DFT results

the W-Al-Ga compound W₈AlGa₃ [Immm, #71] was studied in PET-MAD-S 1.6 (machine-learned potential), where its G_Hill equals 106.7 GPa, its E_Hill equals 275.3 GPa, its Γ-point frequency of the computational cell's topmost phonon branch equals 326.4 cm-1, its enthalpy of mixing ΔH_mix from the I4/mmm end members W₂Al and W₂Ga equals -2.218 meV atom⁻¹, its Poisson's ratio (Voigt–Reuss–Hill average) equals 0.290 and its longitudinal sound velocity vl (polycrystalline) equals 4.857 km/s.

Within PET-OMat-S (machine-learned potential), the Nb-V-Ni compound NbV₃Ni₂ [Fmm2, #42] is found to have a G_Hill of 61.79 GPa, an E_Hill of 166.7 GPa, a Poisson's ratio (Voigt–Reuss–Hill average) of 0.349, a longitudinal sound velocity vl (polycrystalline) of 6.019 km/s, a transverse acoustic velocity vT in polycrystalline form of 2.897 km/s and a Debye temperature ΘD from the average sound velocity of 405.7 K.

Ni3PdCd8 [Pm-3m] was studied in MACE-MPA-0 (machine-learned potential), where its G_Hill equals 16.27 GPa, its E_Hill equals 44.95 GPa, its elastic stiffness c11 equals 86.90 GPa, its elastic stiffness c12 equals 51.62 GPa, its elastic stiffness c44 equals 15.41 GPa and its Poisson's ratio (Voigt–Reuss–Hill average) equals 0.382.

Within GGA-PBEsol, the Li-Y-Lu-Bi compound Li₆YLuBi₄ [C2/m, #12] is found to have a G_Hill of 30.13 GPa, an E_Hill of 72.89 GPa, a Poisson's ratio (Voigt–Reuss–Hill average) of 0.210, a longitudinal sound velocity vl (polycrystalline) of 3.356 km/s, a transverse acoustic velocity vT in polycrystalline form of 2.034 km/s and a Debye temperature ΘD from the average sound velocity of 240.0 K.

Ca₄I₅Cl₃ [Cm, #8] was studied in PET-MAD-S 1.6+D3(BJ) (machine-learned potential), where its G_Hill equals 7.95 GPa, its E_Hill equals 20.02 GPa, its Γ-point frequency of the computational cell's topmost phonon branch equals 253.4 cm-1, its enthalpy of mixing ΔH_mix from the R3̄m end members CaI₂ and CaCl₂ equals 11.73 meV atom⁻¹ and its Poisson's ratio (Voigt–Reuss–Hill average) equals 0.259.

Within GGA-PBEsol, Mo3Si4Ge2 [C2] is found to have a G_Hill of 143.2 GPa, an E_Hill of 348.9 GPa, a Γ-point frequency of the computational cell's topmost phonon branch of 398.9 cm-1, an enthalpy of mixing ΔH_mix from the P6222 end members MoSi₂ and MoGe₂ of 23.59 meV atom⁻¹, a Poisson's ratio (Voigt–Reuss–Hill average) of 0.218 and a longitudinal sound velocity vl (polycrystalline) of 7.369 km/s.

Within PBEsol+D3(BJ), Mg₆PbO₈ (magnesium lead oxide) [Fm3̄m, #225] is found to have a G_Hill of 93.28 GPa, an E_Hill of 227.4 GPa, an elastic stiffness c11 of 230.0 GPa, an elastic stiffness c12 of 87.33 GPa and an elastic stiffness c44 of 111.6 GPa.

Within PET-OMAD-S (machine-learned potential), CaF2 [Fm-3m] is found to have a G_Hill of 43.43 GPa, an E_Hill of 110.9 GPa, an elastic stiffness c11 of 164.7 GPa, an elastic stiffness c12 of 41.74 GPa, an elastic stiffness c44 of 34.31 GPa and a Poisson's ratio (Voigt–Reuss–Hill average) of 0.277. When it is measured, the shear modulus is 41.8 GPa (fluorite), the Young's modulus is 99 GPa (polycrystal), the C11 is 165 GPa (293 K), the C12 is 44.8 GPa (single crystal), the C44 is 33.9 GPa (fluorite, single crystal, 298 K) and the Poisson's ratio is 0.29 (fluorite, isotropic polycrystal average).